DFT results

Si5CGe4 (I-4, No. 82), vanadium substituting for Si (next to 1 C), 1 in 15 | WC | calculated highest occupied to lowest unoccupied eigenvalue gap 0.160 eV
Hf4CoP (P4/mcc, No. 124), (101) surface plane, 6.1 Å film | DFT-PBEsol | IP 3.73 eV
Mg3HfTi2N6 (C2/m) | DFT (r2SCAN) (remark: doubtful) | effective mass of electrons 0.44 m_0
In3SbTe2 (P-3m1, No. 164), (10-10) surface plane, 3.7 Å film | DFT-PBEsol | WF 4.43 eV
PdSi2P3 (Imm2, No. 44), As substituting for P (As(P)) (next to 2 Pd and 2 Si), 1 in 15 | DFT (r2SCAN) | substitutional energy 0.33 eV
CsKLi2TiSe4 (P2, No. 3) | SCAN (remark: doubtful: it includes the strain energy of another functional's geometry) | mixing energy relative to K2Li2TiSe4 and Cs2Li2TiSe4 in the C222 structure 3.460 meV atom⁻¹
Ca2Pd5PtAl4 (Cmmm, No. 65) | DFT-PBEsol (remark: doubtful) | density of states N(E) averaged over approximately E_F ± 0.4 eV 0.274 states/eV per atom
Ti6CN (P-31c, No. 163), neutral N-on-C antisite defect (N(C)), 48-atom cell | optPBE-vdW (remark: doubtful: the average over energy may be far from the value at the Fermi level itself, and can even change the other way) | density of states N(E) averaged over approximately E_F ± 0.4 eV 0.963 states/eV per atom